Within GGA-PBEsol, a neutral As vacancy (site 4 of 7) in Al<sub>6</sub>BAs<sub>7</sub> (R3m, No. 160) (pure-element reservoirs, 56-atom supercell) is found to have a defect formation energy of 3.57 eV.